Computed values

We ran r2SCANh on Bi substituting for Se (next to 1 Se) in LaSe2 (P21/c) (1 in 16) and found that its calculated E_gap (HOMO-LUMO) is 0.000 eV. When Pt substituting for In in CuInTe2 (I-42d) (1 in 8) is calculated with r2SCAN meta-GGA, the calculated E_gap (HOMO-LUMO) is 0.000 eV. We ran DFT-LDA on neutral Mo_i in VMo2CrO6 (R3, rhombohedral) (supercell size: 40 atoms) and found that its calculated E_gap (HOMO-LUMO) is 0.000 eV. We ran HSE06 hybrid DFT on neutral V_Sb (site 2 of 3) in Ga7P4Sb3 (Cm, monoclinic) (supercell size: 42 atoms) and found that its calculated E_gap (HOMO-LUMO) is 0.000 eV and its maximum local spin moment is 0.098 μ_B. When Sb_In in InAs (substituted fraction x = 1/16) is calculated with DFT (PBEsol), the calculated E_gap (HOMO-LUMO) is 0.058 eV. We ran PBEsol+D3(BJ) on Cu_Hg (next to 3 S and 1 Te) in Cd2Hg2S3Te (Pm, monoclinic) (substituted fraction x = 1/8) and found that its calculated E_gap (HOMO-LUMO) is 0.000 eV. When Al_Hg (site 1 of 2) in CuHg2BS4 (I-4, tetragonal) (substituted fraction x = 1/8) is calculated with HSE06 hybrid DFT, the calculated E_gap (HOMO-LUMO) is 0.000 eV. We ran r2SCAN+D3(BJ) on neutral Te_i in SrRuTeO6 (P312, trigonal) (supercell size: 27 atoms) and found that its calculated E_gap (HOMO-LUMO) is 0.350 eV. When Fe_Si in Mg2SiO4 (P-3m1, trigonal) (substituted fraction x = 1/6) is calculated with HSE06 hybrid DFT, the calculated E_gap (HOMO-LUMO) is 1.411 eV, the total magnetization of the cell is 4 μ_B and the maximum local spin moment is 3.442 μ_B. When Cr_W (next to 6 S) in WMoS2Se2 (P-6m2, hexagonal) (substituted fraction x = 1/6) is calculated with PBE0, the calculated E_gap (HOMO-LUMO) is 0.630 eV. We ran r2SCAN meta-GGA on neutral V_Se (site 1 of 4) in CdZn4Se4Te (Cm, monoclinic) (supercell size: 30 atoms) and found that its calculated E_gap (HOMO-LUMO) is 0.117 eV. We ran DFT (PBEsol) on a neutral H interstitial in CsCdN3O6 (R3) (33-atom cell) and found that its calculated E_gap (HOMO-LUMO) is 0.386 eV. We ran HSE06 hybrid DFT on Nb_Sn in cubic SnTe (substituted fraction x = 1/16) (remark: doubtful: the moment doesn't fit the electron count, so bands are partly filled on this k-mesh) and found that its calculated E_gap (HOMO-LUMO) is 0.000 eV, its total magnetization of the cell is 2.749 μ_B and its maximum local spin moment is 2.276 μ_B. We ran PBE0 on neutral V_Mn in Mg3MnN3 (Cmcm, orthorhombic) (supercell size: 28 atoms) and found that its calculated E_gap (HOMO-LUMO) is 2.293 eV, its total magnetization of the cell is 1 μ_B and its maximum local spin moment is 0.961 μ_B. When Br_Se (site 5 of 5) in Hg6SSe5 (P1, triclinic) (substituted fraction x = 1/10) is calculated with r2SCAN meta-GGA, the calculated E_gap (HOMO-LUMO) is 0.000 eV. When neutral V_B (site 3 of 4) in B3P2As (Pmm2, orthorhombic) (supercell size: 24 atoms) is calculated with MS2, the calculated E_gap (HOMO-LUMO) is 0.000 eV. When Sb_Ge in monoclinic MnGeO3 (substituted fraction x = 1/8) is calculated with B3LYP (remark: not the ground state), the calculated E_gap (HOMO-LUMO) is 1.771 eV, the total magnetization of the cell is 39 μ_B and the maximum local spin moment is 4.370 μ_B. We ran DFT (PBEsol) on Mg_Hg in tiemannite (HgSe) (substituted fraction x = 1/16) and found that its calculated E_gap (HOMO-LUMO) is 0.000 eV. When Ge_Bi in SrZnBiF (P4/nmm, tetragonal) (substituted fraction x = 1/8) is calculated with r2SCAN meta-GGA, the calculated E_gap (HOMO-LUMO) is 0.000 eV. When neutral Sn_Zn (site 2 of 3) in CdZn3SnO6 (R3m, rhombohedral) (supercell size: 33 atoms) is calculated with DFT-LDA, the calculated E_gap (HOMO-LUMO) is 0.038 eV. When In_Hg (site 1 of 3) in CdHg6SeTe6 (Imm2, orthorhombic) (substituted fraction x = 1/12) is calculated with DFT (PBEsol), the calculated E_gap (HOMO-LUMO) is 0.000 eV. When Ge_Ga (site 3 of 3) in ordered In0.625Ga0.375Sb (P1, triclinic) (substituted fraction x = 1/6) is calculated with SCAN+rVV10, the calculated E_gap (HOMO-LUMO) is 0.000 eV. When chalcopyrite ZnGeAs2 is calculated with optB86b-vdW, the calculated E_gap (HOMO-LUMO) is 0.054 eV. When neutral V_Sb (site 4 of 4) in InAlAsSb (Cm, monoclinic) (supercell size: 32 atoms) is calculated with HSE06 hybrid DFT, the calculated E_gap (HOMO-LUMO) is 0.000 eV.